DFT results

formula	space group	functional	result
AcRhPuO6	P312, #149	r2SCAN+U	Rh spin moment magnitude (with SOC) 0.16 Bohr magnetons; Pu spin moment magnitude (with SOC) 2.25 Bohr magnetons; total spin mag. moment incl. SO coupling 1.92 μB per formula unit
GdTaO4	Cmc21	r²SCAN	Gd spin moment magnitude (with SOC) 6.82 Bohr magnetons
Ba3CrPu2O9	P3m1, #156	r2SCAN+U	Cr spin moment magnitude (with SOC) 2.43 Bohr magnetons; total spin mag. moment incl. SO coupling 3.67 μB per formula unit
Zr5Fe2Pt	I4/mcm, #140	r²SCAN	Fe spin moment magnitude (with SOC) 2.04 Bohr magnetons
Sr3IrAu	C2/m, #12	r²SCAN	Ir spin moment magnitude (with SOC) 0.17 Bohr magnetons
WCrNiIr	Pmmm, #47	r²SCAN	W spin moment magnitude (with SOC) 0.39 Bohr magnetons; Cr spin moment magnitude (with SOC) 1.66 Bohr magnetons; Ni spin moment magnitude (with SOC) 0.19 Bohr magnetons; total spin mag. moment incl. SO coupling 1.00 μB per formula unit
Mg2ScUO6	R3	r2SCAN+U	U spin moment magnitude (with SOC) 0.84 Bohr magnetons; total spin mag. moment incl. SO coupling 0.94 μB per formula unit
NbV4Sn	F-43m, #216	r²SCAN	V spin moment magnitude (with SOC) 0.18 Bohr magnetons; total spin mag. moment incl. SO coupling 1.06 μB per formula unit